First-principles data

Pt2GeSi in #123, P = 8 GPa | DFT-r2SCAN | DOS near EF (about ±0.2 eV): 0.446 states/eV per atom | average vF: 6.900 10⁵ m/s
CsCl-type CaTl in #221 | DFT-r2SCAN | DOS near EF (about ±0.2 eV): 0.448 states/eV per atom | average vF: 10.08 10⁵ m/s
MoRe in #166 | DFT-PBE | DOS near EF (about ±0.2 eV): 0.914 states/eV per atom | average vF: 6.349 10⁵ m/s
TaNb2P3 in #187 | DFT-r2SCAN | DOS near EF (about ±0.2 eV): 0.171 states/eV per atom
BaZrAl8 in #12, uniaxial strain ε = +1.2% along [010] | DFT-PBEsol | DOS near EF (about ±0.2 eV): 0.399 states/eV per atom | applied uniaxial stress (σ > 0 for tension): 0.880 GPa
Co2CO in #187, using the Cr2CO cell parameters | MS2 | DOS near EF (about ±0.2 eV): 0.563 states/eV per atom | average vF: 2.493 10⁵ m/s | spin polarization near EF: -67.77 % | largest atomic spin magnetic moment: 1.230 μB
Na2ZnGe in Cmcm, +1.2% shear strain between [010] and [100] | DFT-PBE (remark: doubtful) | DOS near EF (about ±0.2 eV): 0.083 states/eV per atom
Zr2Rh4AlSb in #166, +2% equibiaxial strain in (0001), other strain components zero | DFT-r2SCAN | DOS near EF (about ±0.2 eV): 0.423 states/eV per atom | ΔE vs. the undeformed cell: 16.35 meV/atom | mean in-plane stress σ∥ (positive = tensile): 7.491 GPa
CdSnS2 in #99 | SCAN (remark: doubtful) | DOS near EF (about ±0.2 eV): 0.067 states/eV per atom
Cd3B2Ge3C2 in P-6m2, at 6 GPa | DFT-PBEsol | DOS near EF (about ±0.2 eV): 0.304 states/eV per atom
Pt2STe, ultrathin sheet, uniaxial strain of +1% parallel to the shortest primitive vector | DFT (LDA) | DOS near EF (about ±0.2 eV): 0.552 states/eV per atom | ΔE vs. the undeformed cell: 0.366 meV/atom | uniaxial membrane stress (negative in compression): 0.426 N/m
CrPtAs in #189 | AM05 (remark: doubtful) | DOS near EF (about ±0.2 eV): 0.285 states/eV per atom | spin polarization near EF: 22.72 %
MnPt4Ni3 in #99 | DFT (LDA) | DOS near EF (about ±0.2 eV): 1.532 states/eV per atom | spin polarization near EF: -11.08 % | largest atomic spin magnetic moment: 3.228 μB
CaHg2Sb2 in #139, P = 2 GPa | WC | DOS near EF (about ±0.2 eV): 0.485 states/eV per atom
Fe4Co3Pt in #123, using the Fe4Co3Ni cell parameters | DFT-PBE | DOS near EF (about ±0.2 eV): 0.933 states/eV per atom | spin polarization near EF: -70.91 % | largest atomic spin magnetic moment: 2.694 μB
EuMn2P2 in #164 | WC | DOS near EF (about ±0.2 eV): 0.842 states/eV per atom | spin polarization near EF: 37.84 % | largest atomic spin magnetic moment: 6.532 μB
Zr5CN4 in #12, +3% equibiaxial strain in (100), other strain components zero | DFT-PBEsol | DOS near EF (about ±0.2 eV): 0.309 states/eV per atom | ΔE vs. the undeformed cell: 38.59 meV/atom | mean in-plane stress σ∥ (positive = tensile): 16.28 GPa
ZrTi2MoN4 in #160, shear strain of +1.12% between the [0001] and [1-100] directions | DFT-PBE | DOS near EF (about ±0.2 eV): 0.465 states/eV per atom | ΔE vs. the undeformed cell: 0.770 meV/atom | τ_shear: 2.132 GPa
SiMo in #221 | DFT-r2SCAN | DOS near EF (about ±0.2 eV): 1.114 states/eV per atom | average vF: 4.477 10⁵ m/s
CoAgCu2 in #3 | DFT-PBEsol | DOS near EF (about ±0.2 eV): 0.835 states/eV per atom | spin polarization near EF: -61.75 % | largest atomic spin magnetic moment: 1.601 μB
PtVSi in #216 | DFT-PBE | DOS near EF (about ±0.2 eV): 0.831 states/eV per atom | average vF: 3.629 10⁵ m/s | spin polarization near EF: 56.91 % | largest atomic spin magnetic moment: 1.504 μB
PtPdSi in Pm | AM05 | DOS near EF (about ±0.2 eV): 0.196 states/eV per atom
VMo3N4 in #164, biaxially strained by +2% in the (0001) plane | DFT (LDA) | DOS near EF (about ±0.2 eV): 0.457 states/eV per atom
Fe2CoIn in #123 | revPBE | DOS near EF (about ±0.2 eV): 0.814 states/eV per atom | average vF: 2.413 10⁵ m/s | spin polarization near EF: -60.64 % | largest atomic spin magnetic moment: 2.540 μB
rock-salt TiN in #225 | DFT-PBE | DOS near EF (about ±0.2 eV): 0.424 states/eV per atom | average vF: 7.050 10⁵ m/s | G_VRH: 183.2 GPa | Young's modulus E in the Hill approximation: 450.5 GPa | elastic stiffness c11: 576.9 GPa | elastic stiffness c12: 128.1 GPa [experiment: shear modulus 210 GPa (polycrystal, 298 K), Young's modulus 440 GPa, C11 625 GPa (cubic), C12 171 GPa (cubic)]
Pb2Si3C4Ge in P3m1 | DFT-PBE | DOS near EF (about ±0.2 eV): 0.154 states/eV per atom
Ru3Ni in #71 | TPSS | DOS near EF (about ±0.2 eV): 1.087 states/eV per atom | average vF: 3.515 10⁵ m/s
Mn2PBr in #160, P = 6 GPa | DFT-r2SCAN | DOS near EF (about ±0.2 eV): 0.496 states/eV per atom | average vF: 2.722 10⁵ m/s | spin polarization near EF: 12.06 % | largest atomic spin magnetic moment: 3.618 μB
Co2ZrSi2 in #139, biaxially strained by -2% in the (001) plane | DFT-PBEsol | DOS near EF (about ±0.2 eV): 0.455 states/eV per atom | ΔE vs. the undeformed cell: 13.30 meV/atom | mean in-plane stress σ∥ (positive = tensile): -8.114 GPa
CsCl-type CuPd, biaxially strained by -2% in the (001) plane | AM05 (remark: doubtful) | DOS near EF (about ±0.2 eV): 0.668 states/eV per atom
ZrWN2 in #166 | DFT-PBE | DOS near EF (about ±0.2 eV): 0.473 states/eV per atom | average vF: 6.139 10⁵ m/s
Li2TiMoO6 in #123 | revPBE (remark: doubtful) | DOS near EF (about ±0.2 eV): 0.072 states/eV per atom